First-principles data

Within r²SCAN molecular dynamics, the recoil ejection of N from the surface of NH2- and NH-containing a-Si3N4 in a rearranged atomic configuration (kick along the outward normal to the N atom, which has 3 N-Si bonds to the surface and lies 2.80 Å below the highest atom, 1.16 nm² cell at 0 K, one trajectory after a recoil of 11.79 eV) (remark: a learned potential made the glass) is found to have an out-of-plane kinetic energy of the nitrogen atom at 74.35 fs of 0.62 eV.